Simulation summary

YSc2InN4 (Imma) was studied in mBEEF (remark: doubtful: it includes the strain energy of another functional's geometry), where its E_f equals -1.4 eV per atom.
Within r2SCAN+rVV10, Cs2RbAsF6 (Fm-3m) is found to have an E_f of -2.7 eV per atom.
Cd2HgMg2S4Se (Imm2) was studied in DFT-PBEsol, where its E_f equals -0.8 eV per atom.
Ca2ScMoO6 (C2/m) was studied in DFT-PBEsol, where its E_f equals -2.9 eV per atom.